{"compound": "reaction of the AlN model cluster Al(OH)2(H2O)-NHAl(OH)2(H2O) with HF2⁻ and NH4⁺ in water that breaks the Al–N bond", "system": "route starting with metal binding of the new group, in 1 M pre-associated etchant with 3 extra explicit solvent waters", "method": "ωB97M-V/SMD//B3LYP-D4", "remark": "this method missed its lab check; includes the metal's uptake of water; the metal may hold too few waters; forms with a further bridge, which can be much lower, were left out", "Gibbs free energy change from the separated reactants to the product complex at 25 °C [kJ mol⁻¹]": -101.5}
{"compound": "β-Si3N4", "system": "carbon substitutional on silicon neighboring a boron substitutional on silicon, charge 0, spin 1/2, about C1 symmetry, nucleus: Si with 4 N at 1.72 to 1.73 Å, 1.72 Å from the atom with the most spin, the lower in isotropic coupling's size of 2 such", "method": "DD-PBE0 on HSE06 geometries", "remark": "the isotropic part lacks core polarization", "²⁹Si isotropic hf coupling (A_xx + A_yy + A_zz)/3 [MHz]": 30.4, "²⁹Si dipolar hyperfine coupling T (A∥ = a_iso + 2T) [MHz]": 0.69}
{"compound": "c-BN", "system": "nickel substitutional on boron, charge q = 0, 2S = 3, n_def = 1×10²⁰ cm⁻³", "method": "PBEsol (partly with r2SCAN force constants) + T-matrix and Boltzmann transport", "remark": "the same calculation in r2SCAN missed its lab check; leaves out scattering by the defect's spin or reorientation; from a small supercell, whose images affect the defect strongly", "κ_L (300 K, defect mass perturbation only) [W/mK]": 385, "phonon thermal conductivity at 300 K with defect-induced force-constant changes but no mass difference [W/mK]": 524}
{"compound": "aqueous cleavage of the Si-N bond of SiH2(NH2)-NHSiH3 (a cluster model of hydrogen-rich nitride or polysilazane) by F⁻", "system": "microsolvated by 3 extra waters, 1 mol/L etchant, associative route", "method": "PBE0-D3(BJ)/SMD//B3LYP-D4", "remark": "this method missed its lab check; ωB97M-V's Si-N barriers are far below those from measured etch rates", "ΔG‡(25 °C, largest rise from reactants or any earlier minimum) [kJ mol⁻¹]": 71.6, "per-bond log10 TST rate (rate in s⁻¹) for 1 M etchant at T = 25 °C": 0.2}
{"compound": "gaseous La(NH2)3", "system": "name: triamidolanthanum", "method": "binary-encounter-Bethe (BEB) theory on Hartree-Fock orbitals with an ωB97M-V threshold", "remark": "not checked against measurements; Hartree-Fock's electronic state may differ from DFT's", "electron-impact total ionization cross section (TICS) at 70 eV [Å²]": 13.7, "electron-impact total ionization cross section (TICS) at 100 eV [Å²]": 13.4, "electron-impact total ionization cross section (TICS) at 200 eV [Å²]": 10.6, "electron-impact total ionization cross section (TICS) at 500 eV [Å²]": 6.22, "electron-impact total ionization cross section (TICS) at 1000 eV [Å²]": 3.76}
{"compound": "reduced-density amorphous InGaZnO4 (ρ = 5.53 g cm⁻³)", "system": "O atom (neighbours Ga at 1.84 Å (which has 3 O), Zn at 1.95 Å (4 O), In at 2.16 Å (6 O); 3.06 Å from the defect) at an O vacancy (charge 0; the missing O was bonded to 1 In, 2 Ga and 1 Zn; nearest metals Ga at 1.7 Å, Zn at 1.8 Å, In at 2.4 Å, Ga at 2.5 Å and Ga at 3.4 Å)", "method": "r2SCAN ΔSCF", "remark": "not checked against measurements; a learned potential made the glass", "O 1s chemical shift in binding energy, referenced to the average of all O sites in the defect-free film [eV]": -1.03}
{"compound": "HfZrO4", "space_group": "Pc", "system": "S on O's site, polar orthorhombic phase, Hf and Zr in alternate (001) planes, charge +2, on the O site with 2 Hf at 2.04 to 2.13 Å and 1 Zr at 2.17 Å, atom: S with 1 O at 1.70 Å, 2 Hf at 2.40 to 2.45 Å and 2 Zr at 2.55 to 3.07 Å, part of the defect", "method": "PBEsol ΔSCF on r2SCAN geometries", "remark": "such values missed their lab check, which had only other elements", "ΔE_B(S 2p) relative to S_O (q = 0) [eV]": 2.94}
{"compound": "otherwise H-covered Ge(110)", "system": "reaction Ge2H6(g) → GeH3* + GeH3* (dissociative adsorption) at two bonded surface atoms (bare Ge and bare Ge), 1.36 nm² cell", "method": "HSE06-D3(BJ)//r2SCAN+rVV10 with a ωB97M-V cluster correction", "remark": "not checked against measurements; other bonds change too; the product isn't quite the equation's", "E_rxn (product vs. separated reactants) [eV]": -0.69}
{"compound": "amorphous phase of In-Ga-Zn-O with 3:1:1 cation stoichiometry", "system": "O atom (neighbours Ga at 1.94 Å (which has 5 O), Zn at 1.99 Å (4 O), Zn at 2.11 Å (5 O), In at 2.13 Å (4 O); 3.24 Å from the defect) at an O vacancy (charge +1; the missing O was bonded to 3 In; nearest metals In at 1.9 Å, In at 2.1 Å, In at 2.7 Å, Zn at 3.2 Å and In at 3.6 Å)", "method": "DFT-r2SCAN", "remark": "not checked against measurements; a learned potential made the glass; this form is never the stable one in HSE06", "¹⁷O isotropic hyperfine coupling constant [MHz]": -25.8, "smallest-magnitude principal value of the ¹⁷O hyperfine tensor [MHz]": -11.5, "intermediate-magnitude principal value of the ¹⁷O hyperfine tensor [MHz]": -11.6, "principal ¹⁷O hyperfine coupling constant of largest magnitude [MHz]": -54.4}
{"compound": "reaction 4 CuAl2(s) + AlH3(N(CH3)3)(g) → Al4C3(s) + 4 CuAl(s) + AlN(s) + 6 H2(g)", "method": "optB88-vdW//rev-vdW-DF2", "remark": "this method missed its lab check, putting depositions too far uphill", "reaction energy (electronic) [eV]": -3.58, "thermodynamic driving force as ΔG of reaction at 200 °C, each gas at 1 bar [eV]": -6.97, "thermodynamic driving force as ΔG of reaction at 300 °C, each gas at 1 bar [eV]": -7.46, "thermodynamic driving force as ΔG of reaction at 400 °C, each gas at 1 bar [eV]": -7.96}
{"compound": "amorphous In-Ga oxide (In:Ga = 2:1)", "system": "Ga atom (bonded to 5 O; to 4 O without the defect; 2.61 Å from the defect) at interstitial H (charge +1; as a hydroxyl; nearest metals Ga at 2.5 Å, Ga at 2.6 Å, In at 2.7 Å, In at 2.8 Å and In at 2.9 Å)", "method": "HSE06 on r2SCAN geometries", "remark": "such values missed their lab check; a learned potential made the glass", "⁷¹Ga QCC (C_Q) [MHz]": 18.4}
{"compound": "hexagonal AlB2 (aluminum boride)", "space_group": "P6/mmm, no. 191", "method": "rev-vdW-DF2", "remark": "not checked against measurements", "enthalpy of formation at 298 K (harmonic approximation) [eV atom⁻¹]": -0.055}
{"compound": "Al", "space_group": "Fm-3m", "system": "B-O pair (interstitial B and interstitial O), 108-site supercell, 2.62 Å apart, sharing no host neighbours, B beside 4 Al, O beside 4 Al", "method": "DFT-r2SCAN", "excess relaxation volume of the pair over the two separated defects combined [Å³]": 2.8, "largest displacement among the host lattice atoms [Å]": 0.40, "Bader charge on B [e]": -3.48, "shortest boron-aluminum distance [Å]": 2.06, "Bader charge on O [e]": -1.84, "shortest oxygen-aluminum distance [Å]": 1.83}
{"compound": "IrAl (CsCl structure) Σ3 (44-5)/(-2-27)[1-10] ATGB", "method": "r2SCAN + Landauer transport", "remark": "this method missed its lab check on pure metals' clean boundaries; may not be converged", "Sharvin-corrected specific resistance [fΩ m²]": 10.4, "R̄ (incident from (44-5) grain) [%]": 76.1, "R̄ (incident from (-2-27) grain) [%]": 76.5, "Landauer–Büttiker conductance per unit area [×10¹⁵ S/m²]": 0.07367}
{"compound": "AlH3Br* → AlH3* + Br* on the Al-terminated Al3Ti(110) surface", "method": "harmonic transition-state theory on RPBE//rev-vdW-DF2", "log₁₀ of the forward rate constant k_f (s⁻¹) at 200 °C": 9.8, "log₁₀ of the forward rate constant k_f (s⁻¹) at 300 °C": 10.4, "log₁₀ of the forward rate constant k_f (s⁻¹) at 400 °C": 10.8, "log₁₀(k_−1/s⁻¹), reverse step, per site with θ = 1 for each reacting adsorbate, T = 300 °C": 10.3}
{"compound": "α-quartz SiO2(0001) with 9.7 F per nm²", "system": "etch step (*O)2SiF2 + HF(g) + NH3(g) → (*O)SiF3 + *OH + NH3(g) (HF breaking the Si-O back bond, with NH3 as the proton's relay), 1.44 nm² cell", "method": "r2SCAN+rVV10", "remark": "one edge is a state of the slab's back", "E_HOMO (slab, before reaction, vs. vacuum) [eV]": -9.37, "energy of the lowest unoccupied state of the initial slab, referenced to vacuum [eV]": -2.79, "position of the slab's highest occupied electronic level after the step and loss of any gaseous product (vacuum level set to zero) [eV]": -9.41, "lowest unoccupied energy level of the slab relative to vacuum after the reaction step and removal of any gaseous product [eV]": -2.85}
{"compound": "baddeleyite-type HfO2", "system": "hydrogen interstitial defect neighboring a zirconium substitutional on hafnium, charge -1, atom: Zr with 1 H at 1.98 Å and 7 O at 2.07 to 2.35 Å, part of the defect", "method": "PBEsol ΔSCF on r2SCAN geometries", "remark": "such values missed their lab check, which had only other elements", "ΔE_B(Zr 3d) relative to Zr_Hf (q = 0) [eV]": -0.60}
{"compound": "Si0.5Ge0.5(100)-(2×1), with one H on each dimer atom", "system": "etch step (*GeH)(*Si)2SiH + HF(g) → (*GeH)(*Si)SiHF + *SiH (HF breaking the Si-Si back bond), at the Si that starts bonded to H at 1.49, Si at 2.35, Si at 2.36 and Ge at 2.46 Å, whose 2.36 Å bond breaks, 1.22 nm² cell", "method": "r2SCAN+rVV10", "remark": "not checked against measurements; one random arrangement of the alloy", "reactant adsorption energy (negative if bound) [eV]": -0.24, "energy of reaction (infinitely separated reactants to product) [eV]": -0.61}
{"compound": "monoclinic Al7BN8", "space_group": "Cm, no. 8", "system": "gallium substitutional on aluminum, ordered alloy, Wyckoff position 4b, coordinated by 4 N at an average distance of 1.90 Å", "method": "DD-RSH-CAM", "remark": "this charge state isn't settled", "distance between Ga and its nearest neighbor N in the -2 charge state [Å]": 1.90, "magnitude of the Ga displacement from its lattice site for defect charge -2 [Å]": 0.02, "distance between Ga and its nearest neighbor N in the -4 charge state [Å]": 2.00, "magnitude of the Ga displacement from its lattice site for defect charge -4 [Å]": 0.25}
{"compound": "Cl replacing Al at the coincidence interface between NiAl(110) and Ru(0001)", "system": "one solute atom per 0.93 nm², with Ru strained -0.2% and -2.2% to fit a 8:15 surface-cell match at 30° rotation", "method": "DFT-r2SCAN", "remark": "this method missed its lab check; an idealized interface, with no sites tried inside the Ru; the conductor would break within itself first", "Rice-Wang ΔW_sep per solute, solute retained on the cleaved Ru surface (< 0 embrittling) [eV]": -3.27, "ΔW_sep (solute on the Ru fracture surface) [J m-2]": -0.56}
{"compound": "orthorhombic Si2ON2", "space_group": "Cmc2_1, no. 36", "system": "hydrogen interstitial defect", "method": "DD-RSH-CAM", "distance between H and its nearest neighbor N in the +1 charge state [Å]": 1.02, "distance between H and its nearest neighbor Si in the -1 charge state [Å]": 1.52}
{"compound": "hydroxylated (0001) surface of α-Al2O3 with a bridging OH density of 15.3 nm⁻²", "system": "reaction O-H* + O-SiHCl2* → (O)2SiHCl* + HCl (later ligand exchange; following O-H* + SiHCl3 → O-SiHCl2* + HCl; the grafted Si is bonded to one O of the surface), periodic surface cell, 1.37 nm²", "method": "HSE06-D3(BJ)//r2SCAN+rVV10", "remark": "not checked against measurements", "reaction energy including product desorption [eV]": 0.61, "reaction energy ΔE before by-product desorption, products adsorbed [eV]": 0.27, "product desorption energy [eV]": 0.34}
{"compound": "WO2Cl2 + Si2H6 → WO(SiH3O)(SiH3)Cl2 (addition, gas phase)", "method": "ωB97M-V//ωB97X-D3(BJ)", "Eckart tunneling correction factor for the highest transition state at 100 °C": 1, "Eckart tunneling correction factor for the highest transition state at 200 °C": 1, "Eckart tunneling correction factor for the highest transition state at 300 °C": 1, "Eckart tunneling correction factor for the highest transition state at 400 °C": 1}
{"compound": "gas-phase reaction BPhCl2 → BCl2 + Ph", "method": "a collision-limit estimate on r2SCAN-D4//PBE0-D3(BJ)", "remark": "not checked against measurements", "log10 of the upper-bound first-order rate constant (s⁻¹) in the high-pressure limit at 200 °C": -31.2, "log10 of the upper-bound first-order rate constant (s⁻¹) in the high-pressure limit at 300 °C": -22.3, "log10 of the upper-bound first-order rate constant (s⁻¹) in the high-pressure limit at 400 °C": -16.1}
{"compound": "pristine TiN (100) facet", "system": "surface Ti atom (bonded to 5 N, and to Cl of the adsorbate; 0.1 Å below the adsorbate-free surface's top heavy atom; one of 2 alike) beside the adsorbed product of the step HfCl3* → HfCl2* + Cl* (earlier: HfCl4 dissociates at its bond to Cl), 0.86 nm⁻² coverage", "method": "RPBE ΔSCF on r2SCAN+rVV10 geometries", "remark": "its lab check passed, but had no case like this; the product may have lower forms", "ΔBE(Ti 2p3/2) vs. the substrate peak [eV]": 0.04}
{"compound": "CH2CH adsorbate on an ε-TaN(10-11) slab with N termination", "method": "rev-vdW-DF2", "remark": "this method missed its lab check", "E_form using CH4 gas and H2 gas as references [eV]": 0.81}
{"compound": "the reaction CHOH* → COH* + H* on Al/Ni-terminated NiAl(110)", "method": "rev-vdW-DF2", "remark": "this method missed its lab check", "activation energy from the adsorbed reactant [eV]": 0.75}
{"compound": "amorphous phase of In-Ga-Zn-O with 2:2:1 cation stoichiometry", "system": "In atom (neighbours O at 2.12, 2.16, 2.16 and 2.18 Å; H at 1.75 Å; nearest metal Ga at 3.24 Å; 1.75 Å from the defect) at interstitial H (charge -1; as H on metal; nearest metals In at 1.7 Å, Ga at 2.5 Å, Ga at 2.6 Å, Zn at 3.2 Å and Ga at 3.3 Å)", "method": "HSE06 ΔSCF on r2SCAN geometries", "remark": "not checked against measurements; a learned potential made the glass; usually not the lowest form at this charge; includes a lasting rearrangement of the glass; without the cell's charged background, about 0.2 eV higher per unit of positive charge", "In 3d chemical shift in binding energy, referenced to the average of all In sites in the defect-free film [eV]": -0.37}
{"compound": "gaseous GaBr2I", "system": "name: dibromoiodogallium", "method": "ωB97X-D3(BJ)", "Hirshfeld charge of the gallium atom [e]": 0.40, "Hirshfeld net atomic charge on each bromine [e]": -0.15, "Hirshfeld charge of the iodine atom [e]": -0.09}
{"compound": "dissociative ionization of gas-phase ZrOBr by electron impact to give ZrO⁺ + Br + 2e⁻", "method": "ωB97M-V//ωB97X-D3(BJ)", "remark": "not checked against measurements", "thermochemical threshold at 0 K [eV]": 10.76}
{"compound": "surface decomposition of CH3CCH* to CH3CC* + H* on the Si termination of tetragonal-phase MoSi2(112)", "method": "RPBE//rev-vdW-DF2", "remark": "not checked against measurements; the surface itself rearranges", "reaction energy at infinite separation of the adsorbed species [eV]": -0.27}
{"compound": "single Sb-for-Ta substitution 4.2 Å under the terminating Si plane of TaSi2(10-12)", "method": "rev-vdW-DF2", "remark": "this method missed its lab check on pure metals; metastable, as a structure with a displaced host atom lies lower", "ΔE for host + SbH3(g) → host with Sb in place of one Ta + 3/2 H2(g) + Ta(s) [eV]": 3.64}